Simulation summary

compound	space group	method	result
ZrTi5Zn2In4	I4mm	DFT (r2SCAN)	average DOS within approximately ±0.4 eV of the Fermi level 0.828 states/eV per atom; maximum zone-centre vibrational frequency of the computational cell 264.0 cm⁻¹; mixing enthalpy with respect to P4/mmm Zr3ZnIn2 and P4/mmm Ti3ZnIn2 6.102 meV per atom
SrCa2LaNi	P4/mmm, #123	r2SCAN+SOC	average DOS within approximately ±0.4 eV of the Fermi level 0.859 states/eV per atom
Zr6Cr3NiIr2	Cmmm, #65	r2SCAN+rVV10	average DOS within approximately ±0.4 eV of the Fermi level 0.699 states/eV per atom; spin polarisation in the vicinity of the Fermi level -38.12 %; largest single-site spin moment (m_max) 2.116 Bohr magnetons
CaCo2SiP	Fmm2, #42	DFT-PBEsol	average DOS within approximately ±0.4 eV of the Fermi level 0.634 states/eV per atom